Computed values

compound & system & functional & remark & site-averaged Zn 1s binding energy shift ΔE$_B$ neglecting final-state effects for the 5 atoms with a first coordination shell of 3 O, relative to the overall Zn average [eV] & site-averaged Zn 1s binding energy shift ΔE$_B$ neglecting final-state effects for the 17 atoms with a first coordination shell of 4 O, relative to the overall Zn average [eV] \\
\hline
underdense amorphous InGaZnO$_4$ of density 4.75 g/cm³ & 24 Zn atoms, undefected host, quenched structure no. 8 & r²SCAN & not checked against measurements; a learned potential made the glass & 0.55 & -0.15 \\